With DFT (r2SCAN), we obtain for WY2O6 [P2_12_12_1] an electrons per atom (filled shells, Y 4d) of 1.1, a band centre from the valence band top (filled shells, Y 4d) of -2.61 eV, an electrons per atom (filled shells, W 5d) of 3.0, a band centre from the valence band top (filled shells, W 5d) of -4.14 eV, an electrons per atom (filled shells, O 2p) of 4.9 and a band centre from the valence band top (filled shells, O 2p) of -2.01 eV.

With DFT (r2SCAN), we obtain for InCr5Se8 [C2/m] an elastic constant (C44) of 28.8 GPa, an elastic constant (C55) of 26.0 GPa, an elastic constant (C66) of 31.5 GPa, an elastic constant (C15) of 6.8 GPa, an elastic constant (C25) of 5.8 GPa and an elastic constant (C35) of 10.9 GPa.

With DFT (r2SCAN), we obtain for Mo2Sc2C3 [C2/m] a states at the Fermi level per eV per atom of its element (Sc 3d) of 0.27, a states at the Fermi level per eV per atom of its element (Mo 4d) of 0.43 and a states at the Fermi level per eV per atom of its element (C 2p) of 0.12.

Calculations on Ba3Sb2 [I-42d] with r2SCAN+rVV10 yield a nearest neighbours (Ba–Sb) of 3.39 Å.

Calculations on CoCsBr4 [I4_122] with r2SCAN+U+rVV10 yield an electron mass (in the ab plane) of 29 m_e and an electron mass (along c) of 23 m_e.

Calculations on Fr2AsBr5 [I4mm] with r2SCAN+rVV10 yield a volume of 39.7 Å³ per atom.

Calculations on AuK2Br2Cl2 [Fmmm] with r2SCAN+rVV10 yield a mean Bader charge (K) of 0.86 e, a mean Bader charge (Au) of 0.52 e, a mean Bader charge (Br) of -0.52 e and a mean Bader charge (Cl) of -0.59 e.

Calculations on LiBrO4·3H2O [P6_3mc] with r2SCAN with spin–orbit coupling yield a valence spin splitting of 0.00 meV and a conduction spin splitting of 0.00 meV.

Calculations on Sn2Ni2Pr [I4/mmm] with DFT (r2SCAN) yield a nearest neighbours (Ni–Sn) of 2.50 Å and a nearest neighbours (Pr–Ni) of 3.42 Å.

With DFT (r2SCAN), we obtain for Ni9AlSi2 [P4/mmm] a nearest neighbours (Ni–Si) of 2.42 Å, a nearest neighbours (Ni–Ni) of 2.44 Å and a nearest neighbours (Ni–Al) of 2.46 Å.

In the lab, AlNaSi3O8 (P-1) shows a longitudinal speed of sound of 6.52 km/s (albite) and a transverse speed of sound of 3.75 km/s (albite). With DFT (r2SCAN), we obtain for AlNaSi3O8 [P-1] a bulk over shear modulus of 1.68, a longitudinal sound speed of 6.49 km/s, a transverse sound speed of 3.74 km/s, a mean sound speed of 4.15 km/s, a Debye temperature of 529 K and a minimum lattice thermal conductivity of 1.4 W/(m K).

Calculations on Co2Mn [Cmmm] with DFT (r2SCAN) yield a field gradient Vzz (Mn) of 0.55 ×10²¹ V/m², a field gradient's asymmetry (Mn) of 0.67, a quadrupole coupling size (Mn) of 4.40 MHz and a highest NQR line (Mn) of 1.23 MHz.

Calculations on ReTl2Br6 [P-1] with hybrid DFT (HSE06) yield a calculated least direct gap of 2.62 eV.

Calculations on Ti12Bi13La3O48 [P1] with DFT (r2SCAN) yield a hole mass (at 2° from b) of 4.2 m_e and a hole mass (at 2° from a) of 7.8 m_e.

Calculations on Sc2Mg2Ag3Zn [P-4m2] with DFT (r2SCAN) yield a states at the Fermi level per eV per atom of its element (Sc 3d) of 1.44, a states at the Fermi level per eV per atom of its element (Ag 4d) of 0.058 and a states at the Fermi level per eV per atom of its element (Zn 3d) of 0.011.

With DFT (r2SCAN), we obtain for BiGa2Sr5 [I4/mcm] a log moment slope with log volume of -0.12 and a hydrostatic bulk modulus of 27.2 GPa.

With DFT (r2SCAN), we obtain for Pb3Se2O6I2 [C2/c] an electron effective mass of 0.54 electron masses.

Calculations on Hf2MoCo [P4/mmm] with DFT (r2SCAN) yield a states at the Fermi level of 0.76 per eV per atom.

With DFT (r2SCAN), we obtain for SrHf4As6O24 [R-3] an electron mass (in the ab plane) of 0.57 m_e and an electron mass (along c) of 0.68 m_e.

With DFT (r2SCAN), we obtain for the 121Sb Mössbauer spectrum of Pd9MnSb2 [P4/mmm] an isomer shift against InSb (Sb) of 0.44 mm/s, a quadrupole coupling (Sb) of -0.16 mm/s, a field gradient Vzz (Sb) of 0.37 ×10²¹ V/m² and a field gradient's asymmetry (Sb) of 0.00.

With DFT (r2SCAN), we obtain for RhNiLaSbP [P4/nmm] an electrons per atom (filled shells, P 3p) of 3.6 and a band centre from the Fermi level (filled shells, P 3p) of -4.39 eV.

With r2SCAN with spin–orbit coupling, we obtain for K3InAs2O8 [C2/m] a valence spin splitting of 0.00 meV, a valence spin splitting coefficient α of 0.00 eV Å, a conduction spin splitting of 0.00 meV and a conduction spin splitting coefficient α of 0.00 eV Å.

With DFT (r2SCAN), we obtain for InYLa6 [P4/mmm] a volume of 35.1 Å³ per atom.

Calculations on C26H16F8P2 [P-1] with r2SCAN+rVV10 shifted to the HSE06 gap yield a refractive index at long wavelengths of 1.79, an electronic permittivity of 3.21, a refractive index at 589 nm of 1.84, a birefringence at long wavelengths of 0.232, a birefringence at 589 nm of 0.267 and a Abbe number of 21.